Within HSE06, Cr on Si's site in β-Si3N4 (P63/m) (charge 0, spin 1, about Cs symmetry, nucleus: N with 2 Si at 1.71 to 1.72 Å and 1 Cr at 1.84 Å, 1.84 Å from the atom with the most spin, mean of 2 alike) is found to have a principal ¹⁴N hyperfine value (smallest in size) of -2.37 MHz, a principal ¹⁴N hyperfine value (middle in size) of -4.54 MHz, a principal ¹⁴N hyperfine value (largest in size) of -6.34 MHz and a core-polarization part of the isotropic ¹⁴N hyperfine coupling of -0.14 MHz.